LiAlO2 [P63mc] by DFT (PBE) → net magnetic moment μ 0.0 Bohr magnetons per atom